DFT results

1. gas-phase reaction SnMe2(OMe)2 → SnMe2(OMe) + OMe: a collision-limit estimate on ωB97M(2)//PBE0-D3(BJ) (remark: not checked against measurements) log10 of an upper bound on the high-pressure rate constant in s⁻¹ (200 °C) -18.8, log10 of an upper bound on the high-pressure rate constant in s⁻¹ (300 °C) -12.2, log10 of an upper bound on the high-pressure rate constant in s⁻¹ (400 °C) -7.5
2. amorphous In-Ga-Zn oxide (In:Ga:Zn = 1:2:1), O atom (bonded to 1 In and 2 Ga; 3.84 Å from the defect) at interstitial H (charge -1; as a hydroxyl; nearest metals Ga at 2.4 Å, In at 2.5 Å, Ga at 3.0 Å, In at 3.3 Å and Ga at 3.3 Å): DFT (r2SCAN) (remark: such values missed their lab check; a learned potential made the glass; metals trap two of the electrons, and in HSE06 such forms are almost never as stable as charge +1; includes a lasting rearrangement of the glass) quadrupole coupling C_Q of ¹⁷O 4.72 MHz, field-gradient asymmetry η 0.27
3. bare RuAl(110), surface Ru atom (bonded to 6 Al and 4 Ru, and to Br of the adsorbate; 0.1 Å above the adsorbate-free surface's top heavy atom; one of 2 alike) beside intact adsorbed SiBr4, coverage 1.00 per nm²: PBEsol ΔSCF on r2SCAN+rVV10 geometries (remark: its lab check passed, but had no case like this; its calibration, in a metal, may not carry over; at best metastable, as a reacted form is lower) core-level Ru 3d5/2 binding energy (from the Fermi level, calibrated to one measured line) 278.71 eV
4. Pt (111), bare, reaction Hf(NEtMe)4 → Hf(NEtMe)3* + NEtMe* (Hf(NEtMe)4 = tetrakis(ethylmethylamido)hafnium), A = 1.07 nm² per cell: r2SCAN+rVV10 (remark: not checked against measurements; its electronic state is in doubt) reaction energy (from the separated reactants to the adsorbed products) -4.09 eV
5. amorphous Ga-Zn oxide (Ga:Zn = 5:1), Ga atom (with a share of the trapped electrons; neighbours O at 1.83, 1.88 and 1.98 Å; nearest metal Ga at 2.44 Å; 1.7 Å from the defect) at an O vacancy holding one H (charge -1; as H on metal; the missing O was bonded to 3 Ga; nearest metals Ga at 1.5 Å, Ga at 1.7 Å, Ga at 1.9 Å, Ga at 3.3 Å and Ga at 3.5 Å): HSE06 on r2SCAN geometries (remark: such values missed their lab check; a learned potential made the glass; metals trap two of the electrons, and in HSE06 such forms are almost never as stable as charge +1) quadrupole coupling C_Q of ⁷¹Ga 28.1 MHz, field-gradient asymmetry η 0.59
6. AlN(0001), with three F for every four top Al atoms, reaction AlCl2* + F* + HCl(g) → AlCl3* + HF(g) at a top Al atom (originally bonded to 3 N and 3 F), 1.33 nm² cell: RPBE//r2SCAN+rVV10 (remark: not checked against measurements; the polar slab has an unscreened field) reaction energy of the ligand's uptake 0.17 eV
7. aqueous Si-Ge scission with F⁻ as the etching species (SiHF2-GeH3 cluster for SiGe), associative pathway, 3 additional explicit waters, etchant concentration 1 mol/L: ωB97M-V/SMD//B3LYP-D4 (remark: this method missed its lab check; the change with temperature is unreliable; ωB97M-V's barriers for Ge and SiGe are far above those from measured etch rates) Gibbs energy barrier at 80 °C (largest rise from the reactants or any minimum reached first) 50.2 kJ/mol, log10 of the Eyring rate per bond in s⁻¹ (80 °C, 1 mol/L of etchant) 5.4
8. Si36N22C28H54 model of a-SiCN:H at 39 at% H, reaction Si-H + H2 → Si-H + H2 of one molecule with one Si-H bond, at one 1.46 Å bond picked for a low product, with the attacked Si bonded to 1 H and 3 N, and the leaving H to 1 Si, at the transition state: r2SCAN+rVV10 (remark: the glass is a bond-switching model; other bonds change too) imaginary wavenumber with the rest of the glass held still 1228 cm-1, distance from the attacked Si to the leaving H 1.68 Å, distance from the attacked Si to the molecule's attacking H 1.67 Å, distance from the molecule's attacking H to the transferred H 1.10 Å, distance from the leaving H to the transferred H 0.99 Å
9. Mo(CO)6 on dried a-SiO2, free OH density 1.4 × 10¹⁴ cm⁻², with strained, exposed Si, intact molecule, surface coverage 0.69 nm^-2: r2SCAN+rVV10 (remark: one small patch, and a learned potential made the glass; the surface is metastable, as it has a lower form) deformation energy of the surface 0.02 eV, deformation energy of the adsorbate 0.05 eV, interaction energy of the deformed adsorbate and surface -0.74 eV, nonlocal dispersion term of the adsorption energy -0.52 eV
10. bare Cu(111), tetrakis(dimethylamido)hafnium adsorbed on a full inhibitor layer of butanethiol (bound by BuSH → C4H9S* + ½ H2; 6.1 per nm²), less one molecule per cell,, 1.48 nm² cell: r2SCAN+rVV10 shortest distance from the molecule's C to an inhibitor's H 2.66 Å, height of the precursor's Hf above the undisturbed layer's top heavy atom 2.7 Å, net Bader charge of the adsorbed molecule 0.01 e
11. isolated Sc⁰–Fe⁰ atom pair, sign convention: + for a positive Fe end, state: lowest found: scalar-relativistic r2SCAN dipole moment (0.5 Å apart) -2.11 D, dipole moment (0.6 Å apart) 0.85 D, dipole moment (0.7 Å apart) -0.21 D, dipole moment (0.8 Å apart) -1.03 D, dipole moment (0.9 Å apart) -2.04 D, dipole moment (1 Å apart) -2.80 D
12. 3C-silicon carbide (F-43m, no. 216), C_i, 3C polytype, charge +1, spin 1/2, about D2 symmetry, nucleus: Si with 4 C at 1.83 to 1.87 Å, 1.83 Å from the atom with the most spin, mean of 4 alike: DD-PBE0 on HSE06 geometries (remark: the isotropic part lacks core polarization) isotropic ²⁹Si hyperfine coupling a -50.5 MHz, axial ²⁹Si hyperfine coupling b (A∥ = a + 2b) -5.13 MHz
13. MgO (Fm-3m), in tension along [100], other stresses relaxed: DFT (r2SCAN) distance between the Mg-O neighbours that the load stretches most (at 0% tensile strain) 2.098 Å, distance between the Mg-O neighbours that the load stretches most (at 1% tensile strain) 2.119 Å, distance between the Mg-O neighbours that the load stretches most (at 2.5% tensile strain) 2.150 Å, distance between the Mg-O neighbours that the load stretches most (at 5% tensile strain) 2.202 Å, distance between the Mg-O neighbours that the load stretches most (at 7.5% tensile strain) 2.255 Å, distance between the Mg-O neighbours that the load stretches most (at 10% tensile strain) 2.307 Å
14. silicon-I, Si_i-Ge_Si, charge +1, spin 1/2, about Cs symmetry, nucleus: Si with 6 Si at 2.41 to 2.53 Å, part of the defect and with the most spin: r2SCAN on HSE06 geometries (remark: this charge is never the stable one; the isotropic part lacks core polarization) isotropic ²⁹Si hyperfine coupling a -79.6 MHz, axial ²⁹Si hyperfine coupling b (A∥ = a + 2b) -28.4 MHz
15. CuI(110) surface, reaction Cu(py)* + I* → Cu vacancy + CuI(py)(g) (py = pyridine) at a top Cu atom (originally bonded to 3 I), surface area of 1.52 nm² per cell: HSE06-D3(BJ)//r2SCAN+rVV10 (remark: not checked against measurements; includes a rearrangement of the surface; the vacancy's form may be peculiar to r2SCAN+rVV10) desorption energy of the etch product 3.59 eV
16. pristine TiN(100), reaction [C5H4N]* + MoCl5 → Cl* + [C5H4N]MoCl4* at a full inhibitor layer of pyridine (bound by pyridine → C5H4N* + ½ H2; 4.5 per nm²), supercell area 1.78 nm², p_gas = 10 Pa: transition-state theory on rev-vdW-DF2//r2SCAN+rVV10 (remark: not checked against measurements; a structure isn't fully relaxed; each molecule is taken to wait as the bound ion; from a constrained structure, not a true saddle; its electronic state is in doubt; the adsorbed precursor is ionized, so this holds only at about one per cell; the final products' energy is unknown; with estimated vibrations) log10 of the net rate per site in s⁻¹, ignoring competing reactions (250 °C) -26.8, log10 of the net rate per site in s⁻¹, ignoring competing reactions (400 °C) -18.4, log10 of the net rate per site in s⁻¹, ignoring competing reactions (550 °C) -14.6